Relaxed structures from a DFT study of SiH3SiH2SiH2 adsorbed on Ni-terminated δ-Ni2Si(100) (axes b < a < c) precovered with 2.9 PF3 per nm²

They can include metastable forms and reference structures, such as a clean host or a free molecule. Learned potentials proposed many of the starting structures, and made any amorphous part.

A slab (F9H7Ni48P3Si27), relaxed in rev-vdW-DF2 with the first 32 atoms held:
94
Lattice="10.2355 0 0 -0.551 10.2207 0 0 0 22.5" pbc="T T F"
Ni 0.311 1.679 6
Ni 7.85 4.234 6
Ni 5.154 6.789 6
Ni 2.457 9.344 6
Ni 4.737 0.949 6.646
Ni 2.041 3.504 6.646
Ni 9.58 6.059 6.646
Ni 6.883 8.614 6.646
Si 9.008 0.055 6.872
Si 6.311 2.61 6.872
Si 3.615 5.165 6.872
Si 0.918 7.72 6.872
Si 2.542 1.332 7.232
Si -0.155 3.887 7.232
Si 7.384 6.443 7.232
Si 4.687 8.998 7.232
Ni 8.507 2.226 7.459
Ni 5.81 4.782 7.459
Ni 3.114 7.337 7.459
Ni 0.417 9.892 7.459
Ni 6.777 0.401 8.104
Ni 4.081 2.956 8.104
Ni 1.384 5.511 8.104
Ni 8.923 8.067 8.104
Ni 0.762 2.154 8.508
Ni 8.3 4.709 8.508
Ni 5.604 7.264 8.508
Ni 2.907 9.819 8.508
Ni 9.268 0.329 9.154
Ni 6.571 2.884 9.154
Ni 3.874 5.439 9.154
Ni 1.178 7.994 9.154
Si 4.999 1.24 9.282
Si 2.315 3.791 9.34
Si 9.851 6.335 9.327
Si 7.155 8.896 9.291
Si 8.769 2.483 9.749
Si 6.055 5.051 9.733
Si 3.359 7.595 9.735
Si 0.663 10.165 9.702
Ni 2.787 1.6 9.914
Ni 0.097 4.141 9.932
Ni 7.634 6.701 9.898
Ni 4.943 9.269 9.86
Ni 7.274 0.909 10.641
Ni 9.413 8.568 10.628
Ni 4.553 3.519 10.674
Ni 1.875 5.991 10.658
Ni 2.344 9.279 11.017
Ni 7.749 4.129 11.128
Ni 5.016 6.672 11.142
Ni 0.228 1.499 11.175
Ni 4.648 0.855 11.477
Ni 1.986 3.43 11.548
Ni 9.473 5.94 11.537
Ni 6.821 8.551 11.489
Si 6.223 2.531 12.114
Si 0.747 7.533 12.09
Si 4.643 8.862 12.091
Si 2.399 1.258 12.187
Si 10.006 3.774 12.223
Si 7.274 6.36 12.164
Si 8.389 10.148 12.158
Si 3.496 5.085 12.258
Ni 2.964 7.411 12.634
Ni 8.444 2.133 12.666
Ni 5.747 4.742 12.725
Ni 0.494 9.689 12.81
Ni 6.615 0.266 12.941
Ni 8.77 7.978 12.937
Ni 3.997 2.777 12.977
Ni 1.287 5.384 12.997
Si 4.562 0.733 13.858
H 3.002 7.775 14.175
Si 2.335 9.309 14.169
H 6.023 0.414 14.494
H 4.258 2.196 14.521
H 8.444 7.831 14.476
P 8.691 2.101 14.732
P 5.846 5.296 14.746
Si -0.35 8.674 14.749
P 1.417 5.074 15.056
F 5.034 6.587 15.165
F -0.071 2.077 15.306
F 7.206 5.71 15.433
F 2.098 3.73 15.538
H 0.414 7.613 15.452
F 8.126 0.929 15.635
F 8.12 3.278 15.61
H 2.104 9.205 15.661
H 9.478 9.65 15.793
F 5.317 4.333 15.88
F 0.122 5 15.958
F 2.266 6.037 15.983

A slab (F9H7Ni48P3Si27), relaxed in rev-vdW-DF2 with the first 32 atoms held:
94
Lattice="10.2355 0 0 -0.551 10.2207 0 0 0 22.5" pbc="T T F"
Ni 0.311 1.679 6
Ni 7.85 4.234 6
Ni 5.154 6.789 6
Ni 2.457 9.344 6
Ni 4.737 0.949 6.646
Ni 2.041 3.504 6.646
Ni 9.58 6.059 6.646
Ni 6.883 8.614 6.646
Si 9.008 0.055 6.872
Si 6.311 2.61 6.872
Si 3.615 5.165 6.872
Si 0.918 7.72 6.872
Si 2.542 1.332 7.232
Si -0.155 3.887 7.232
Si 7.384 6.443 7.232
Si 4.687 8.998 7.232
Ni 8.507 2.226 7.459
Ni 5.81 4.782 7.459
Ni 3.114 7.337 7.459
Ni 0.417 9.892 7.459
Ni 6.777 0.401 8.104
Ni 4.081 2.956 8.104
Ni 1.384 5.511 8.104
Ni 8.923 8.067 8.104
Ni 0.762 2.154 8.508
Ni 8.3 4.709 8.508
Ni 5.604 7.264 8.508
Ni 2.907 9.819 8.508
Ni 9.268 0.329 9.154
Ni 6.571 2.884 9.154
Ni 3.874 5.439 9.154
Ni 1.178 7.994 9.154
Si 4.999 1.24 9.282
Si 2.315 3.79 9.339
Si 9.851 6.335 9.328
Si 7.155 8.896 9.291
Si 8.768 2.483 9.749
Si 6.055 5.05 9.733
Si 3.359 7.595 9.736
Si 0.662 10.164 9.702
Ni 2.787 1.6 9.914
Ni 0.097 4.141 9.932
Ni 7.634 6.701 9.898
Ni 4.943 9.269 9.86
Ni 7.273 0.909 10.641
Ni 9.413 8.567 10.628
Ni 4.553 3.518 10.674
Ni 1.874 5.991 10.658
Ni 2.344 9.278 11.017
Ni 7.749 4.128 11.128
Ni 5.016 6.671 11.143
Ni 0.227 1.498 11.175
Ni 4.647 0.854 11.477
Ni 1.984 3.43 11.547
Ni 9.472 5.939 11.537
Ni 6.82 8.55 11.488
Si 6.222 2.53 12.115
Si 0.746 7.531 12.091
Si 4.642 8.86 12.091
Si 2.397 1.257 12.186
Si 10.005 3.773 12.223
Si 7.272 6.359 12.165
Si 8.389 10.147 12.157
Si 3.495 5.084 12.258
Ni 2.963 7.409 12.634
Ni 8.443 2.131 12.667
Ni 5.746 4.74 12.726
Ni 0.495 9.687 12.811
Ni 6.614 0.264 12.941
Ni 8.768 7.976 12.937
Ni 3.995 2.776 12.976
Ni 1.286 5.383 12.997
Si 4.56 0.731 13.857
H 3.006 7.771 14.174
Si 2.336 9.305 14.171
H 6.021 0.418 14.493
H 4.256 2.192 14.52
H 8.442 7.833 14.476
P 8.69 2.103 14.732
P 5.843 5.287 14.748
Si -0.353 8.677 14.749
P 1.413 5.076 15.056
F 5.017 6.567 15.176
F -0.072 2.076 15.305
F 7.199 5.715 15.435
F 2.094 3.733 15.542
H 0.412 7.616 15.45
F 8.12 0.936 15.639
F 8.125 3.286 15.607
H 2.11 9.195 15.663
H 9.473 9.655 15.791
F 5.327 4.314 15.88
F 0.117 5.004 15.957
F 2.26 6.042 15.983

A slab (F9H7Ni48P3Si27), relaxed in rev-vdW-DF2 with the first 32 atoms held:
94
Lattice="10.2355 0 0 -0.551 10.2207 0 0 0 22.5" pbc="T T F"
Ni 0.311 1.679 6
Ni 7.85 4.234 6
Ni 5.154 6.789 6
Ni 2.457 9.344 6
Ni 4.737 0.949 6.646
Ni 2.041 3.504 6.646
Ni 9.58 6.059 6.646
Ni 6.883 8.614 6.646
Si 9.008 0.055 6.872
Si 6.311 2.61 6.872
Si 3.615 5.165 6.872
Si 0.918 7.72 6.872
Si 2.542 1.332 7.232
Si -0.155 3.887 7.232
Si 7.384 6.443 7.232
Si 4.687 8.998 7.232
Ni 8.507 2.226 7.459
Ni 5.81 4.782 7.459
Ni 3.114 7.337 7.459
Ni 0.417 9.892 7.459
Ni 6.777 0.401 8.104
Ni 4.081 2.956 8.104
Ni 1.384 5.511 8.104
Ni 8.923 8.067 8.104
Ni 0.762 2.154 8.508
Ni 8.3 4.709 8.508
Ni 5.604 7.264 8.508
Ni 2.907 9.819 8.508
Ni 9.268 0.329 9.154
Ni 6.571 2.884 9.154
Ni 3.874 5.439 9.154
Ni 1.178 7.994 9.154
Si 4.999 1.24 9.282
Si 2.315 3.79 9.339
Si 9.851 6.335 9.327
Si 7.155 8.896 9.291
Si 8.768 2.483 9.749
Si 6.055 5.05 9.733
Si 3.359 7.595 9.735
Si 0.662 10.164 9.702
Ni 2.787 1.6 9.913
Ni 0.097 4.14 9.933
Ni 7.634 6.701 9.898
Ni 4.943 9.269 9.86
Ni 7.273 0.91 10.642
Ni 9.413 8.567 10.628
Ni 4.553 3.518 10.674
Ni 1.875 5.99 10.657
Ni 2.345 9.279 11.016
Ni 7.749 4.128 11.129
Ni 5.016 6.672 11.141
Ni 0.227 1.499 11.176
Ni 4.648 0.855 11.477
Ni 1.985 3.43 11.547
Ni 9.473 5.939 11.537
Ni 6.821 8.551 11.488
Si 6.223 2.531 12.116
Si 0.746 7.531 12.088
Si 4.643 8.861 12.091
Si 2.399 1.258 12.186
Si 10.005 3.773 12.224
Si 7.273 6.359 12.164
Si 8.39 10.148 12.157
Si 3.496 5.084 12.258
Ni 2.964 7.409 12.632
Ni 8.444 2.131 12.67
Ni 5.746 4.741 12.726
Ni 0.495 9.687 12.81
Ni 6.614 0.264 12.942
Ni 8.769 7.976 12.937
Ni 3.996 2.776 12.976
Ni 1.287 5.383 12.996
Si 4.559 0.732 13.857
H 3.003 7.765 14.173
Si 2.338 9.303 14.169
H 6.017 0.415 14.494
H 4.255 2.192 14.52
H 8.447 7.832 14.478
P 8.685 2.093 14.736
P 5.846 5.303 14.745
Si -0.346 8.673 14.748
P 1.417 5.068 15.054
F 5.052 6.608 15.157
F -0.079 2.077 15.315
F 7.21 5.701 15.434
H 0.421 7.609 15.442
F 2.09 3.72 15.535
F 8.125 0.912 15.632
F 8.102 3.262 15.618
H 2.113 9.191 15.661
H 9.488 9.649 15.795
F 5.299 4.354 15.882
F 0.122 5.001 15.958
F 2.273 6.026 15.98

A slab (F9H7Ni48P3Si27), relaxed in rev-vdW-DF2 with the first 32 atoms held:
94
Lattice="10.2355 0 0 -0.551 10.2207 0 0 0 22.5" pbc="T T F"
Ni 0.311 1.679 6
Ni 7.85 4.234 6
Ni 5.154 6.789 6
Ni 2.457 9.344 6
Ni 4.737 0.949 6.646
Ni 2.041 3.504 6.646
Ni 9.58 6.059 6.646
Ni 6.883 8.614 6.646
Si 9.008 0.055 6.872
Si 6.311 2.61 6.872
Si 3.615 5.165 6.872
Si 0.918 7.72 6.872
Si 2.542 1.332 7.232
Si -0.155 3.887 7.232
Si 7.384 6.443 7.232
Si 4.687 8.998 7.232
Ni 8.507 2.226 7.459
Ni 5.81 4.782 7.459
Ni 3.114 7.337 7.459
Ni 0.417 9.892 7.459
Ni 6.777 0.401 8.104
Ni 4.081 2.956 8.104
Ni 1.384 5.511 8.104
Ni 8.923 8.067 8.104
Ni 0.762 2.154 8.508
Ni 8.3 4.709 8.508
Ni 5.604 7.264 8.508
Ni 2.907 9.819 8.508
Ni 9.268 0.329 9.154
Ni 6.571 2.884 9.154
Ni 3.874 5.439 9.154
Ni 1.178 7.994 9.154
Si 4.998 1.235 9.299
Si 2.306 3.779 9.333
Si 9.847 6.335 9.315
Si 7.155 8.9 9.322
Si 6.077 5.047 9.718
Si 0.657 10.167 9.695
Si 8.756 2.472 9.754
Si 3.339 7.582 9.8
Ni 2.785 1.592 9.927
Ni 0.07 4.12 9.923
Ni 7.643 6.717 9.905
Ni 4.942 9.267 9.88
Ni 4.563 3.508 10.625
Ni 1.777 5.904 10.552
Ni 9.423 8.586 10.648
Ni 7.275 0.908 10.662
Ni 5.187 6.729 11.047
Ni 7.786 4.169 11.109
Ni 2.307 9.339 11.068
Ni 0.226 1.515 11.163
Ni 4.653 0.87 11.505
Ni 1.972 3.424 11.547
Ni 9.535 6 11.526
Ni 6.845 8.595 11.541
Si 6.244 2.569 12.089
Si 4.63 8.895 12.14
Si 2.417 1.274 12.225
Si 10.024 3.827 12.228
Si 3.527 5.058 12.154
Si 7.357 6.393 12.178
Ni 3.058 7.268 12.199
Si 0.825 7.635 12.159
Si 8.401 10.177 12.211
Ni 8.457 2.172 12.663
Ni 5.785 4.802 12.681
Ni 4.035 2.858 12.93
Ni 0.461 9.815 12.924
Ni 6.597 0.309 12.981
Ni 1.333 5.448 12.951
Ni 8.85 7.994 12.967
Si 4.551 0.877 13.918
H 6.017 0.525 14.53
H 4.356 2.41 14.476
H 8.536 7.756 14.494
Si 2.103 9.879 14.616
P 8.645 2.341 14.729
P 5.725 5.469 14.675
Si 9.746 8.882 14.83
F 4.832 6.749 14.932
H 2.628 8.503 14.874
P 1.443 5.238 15.019
F 10.089 2.253 15.364
F 8.178 3.688 15.403
F 6.993 5.986 15.46
F 2.067 3.901 15.585
H 0.342 8.039 15.737
H 9.014 9.835 15.704
F 7.923 1.382 15.76
F 5.139 4.553 15.821
H 2.26 0.285 15.928
F 0.127 5.261 15.889
F 2.288 6.231 15.909

A slab (F9H7Ni48P3Si27), relaxed in rev-vdW-DF2 with the first 32 atoms held:
94
Lattice="10.2355 0 0 -0.551 10.2207 0 0 0 22.5" pbc="T T F"
Ni 0.311 1.679 6
Ni 7.85 4.234 6
Ni 5.154 6.789 6
Ni 2.457 9.344 6
Ni 4.737 0.949 6.646
Ni 2.041 3.504 6.646
Ni 9.58 6.059 6.646
Ni 6.883 8.614 6.646
Si 9.008 0.055 6.872
Si 6.311 2.61 6.872
Si 3.615 5.165 6.872
Si 0.918 7.72 6.872
Si 2.542 1.332 7.232
Si -0.155 3.887 7.232
Si 7.384 6.443 7.232
Si 4.687 8.998 7.232
Ni 8.507 2.226 7.459
Ni 5.81 4.782 7.459
Ni 3.114 7.337 7.459
Ni 0.417 9.892 7.459
Ni 6.777 0.401 8.104
Ni 4.081 2.956 8.104
Ni 1.384 5.511 8.104
Ni 8.923 8.067 8.104
Ni 0.762 2.154 8.508
Ni 8.3 4.709 8.508
Ni 5.604 7.264 8.508
Ni 2.907 9.819 8.508
Ni 9.268 0.329 9.154
Ni 6.571 2.884 9.154
Ni 3.874 5.439 9.154
Ni 1.178 7.994 9.154
Si 5.002 1.231 9.306
Si 2.3 3.771 9.277
Si 9.838 6.337 9.293
Si 7.149 8.903 9.336
Si 8.743 2.491 9.729
Si 6.068 5.028 9.729
Si 3.373 7.609 9.732
Si 0.637 10.13 9.807
Ni 2.777 1.578 9.898
Ni 0.087 4.146 9.898
Ni 7.618 6.695 9.893
Ni 4.949 9.283 9.916
Ni 4.594 3.418 10.606
Ni 1.813 6.03 10.575
Ni 9.311 8.491 10.595
Ni 7.285 0.919 10.706
Ni 5.129 6.739 11.04
Ni 0.228 1.702 11.077
Ni 7.763 4.131 11.138
Ni 2.489 9.286 11.094
Ni 4.692 0.943 11.515
Ni 1.99 3.45 11.478
Ni 9.552 6.021 11.514
Ni 6.847 8.576 11.563
Si 3.558 5.101 11.89
Si 7.379 6.38 12.144
Si 0.849 7.635 12.133
Si 2.498 1.301 12.218
Si 6.244 2.541 12.244
Si 10.017 3.869 12.195
Si 4.634 8.933 12.187
Ni 0.373 9.857 12.225
Si 8.356 10.185 12.234
Ni 3.093 7.284 12.587
Ni 8.514 2.187 12.72
Ni 5.753 4.782 12.692
Ni 4.003 2.931 12.948
Ni 1.354 5.441 12.922
Ni 6.621 0.32 13.024
Ni 8.884 7.991 13.062
H 3.63 7.504 14.039
H 1.313 5.132 14.448
Si 6.671 6.072 14.36
H 3.644 2.944 14.486
Si 4.479 4.431 14.611
Si 2.783 6.066 14.59
P 9.207 2.243 14.691
H 5.912 7.212 14.949
P 5.877 0.311 14.975
F 0.531 2.198 14.954
P 9.412 8.137 15.079
F 4.317 0.116 15.16
H 7.625 5.512 15.354
F 0.339 9.131 15.488
F 8.864 3.458 15.639
F 8.83 1.086 15.706
F -0.273 6.857 15.828
F 6.027 1.603 15.881
H 5.111 4.146 15.944
H 2.412 6.708 15.887
F 5.775 9.469 16.053
F 8.366 8.564 16.178

A slab (F9Ni48P3Si24), relaxed in rev-vdW-DF2 with the first 32 atoms held:
84
Lattice="10.2355 0 0 -0.551 10.2207 0 0 0 22.5" pbc="T T F"
Ni 0.311 1.679 6
Ni 7.85 4.234 6
Ni 5.154 6.789 6
Ni 2.457 9.344 6
Ni 4.737 0.949 6.646
Ni 2.041 3.504 6.646
Ni 9.58 6.059 6.646
Ni 6.883 8.614 6.646
Si 9.008 0.055 6.872
Si 6.311 2.61 6.872
Si 3.615 5.165 6.872
Si 0.918 7.72 6.872
Si 2.542 1.332 7.232
Si -0.155 3.887 7.232
Si 7.384 6.443 7.232
Si 4.687 8.998 7.232
Ni 8.507 2.226 7.459
Ni 5.81 4.782 7.459
Ni 3.114 7.337 7.459
Ni 0.417 9.892 7.459
Ni 6.777 0.401 8.104
Ni 4.081 2.956 8.104
Ni 1.384 5.511 8.104
Ni 8.923 8.067 8.104
Ni 0.762 2.154 8.508
Ni 8.3 4.709 8.508
Ni 5.604 7.264 8.508
Ni 2.907 9.819 8.508
Ni 9.268 0.329 9.154
Ni 6.571 2.884 9.154
Ni 3.874 5.439 9.154
Ni 1.178 7.994 9.154
Si 5.002 1.227 9.347
Si 2.305 3.781 9.332
Si 9.839 6.335 9.331
Si 7.143 8.892 9.34
Si 8.747 2.495 9.733
Si 6.067 5.033 9.734
Si 3.343 7.575 9.797
Si 0.651 10.143 9.785
Ni 2.791 1.596 9.924
Ni 0.074 4.131 9.923
Ni 7.617 6.686 9.922
Ni 4.933 9.259 9.922
Ni 9.343 8.492 10.516
Ni 7.282 0.932 10.609
Ni 4.587 3.479 10.61
Ni 1.761 5.941 10.564
Ni 2.495 9.388 11.035
Ni 0.241 1.695 11.063
Ni 7.769 4.143 11.121
Ni 5.174 6.709 11.058
Ni 1.985 3.45 11.544
Ni 9.515 5.987 11.55
Ni 4.71 0.923 11.571
Ni 6.813 8.556 11.556
Si 3.536 5.08 12.136
Si 8.376 10.183 12.126
Si 2.497 1.294 12.244
Si 6.234 2.528 12.223
Si -0.204 3.847 12.239
Si 7.34 6.389 12.229
Ni 3.062 7.304 12.2
Si 0.814 7.611 12.23
Ni 0.381 9.833 12.203
Si 4.642 8.958 12.25
Ni 8.494 2.18 12.642
Ni 5.773 4.758 12.649
Ni 8.85 8.016 12.848
Ni 6.707 0.319 12.904
Ni 4 2.888 12.904
Ni 1.347 5.451 12.949
P 8.783 1.976 14.686
P 5.736 5.109 14.699
P 1.327 5.435 15.02
F 0.024 1.962 15.247
F 4.76 6.235 15.222
F 8.272 0.681 15.449
F 7.029 5.584 15.469
F 8.171 3.039 15.674
F 5.303 3.961 15.695
F 2.183 4.346 15.782
F -0.041 5.211 15.777
F 1.81 6.702 15.828
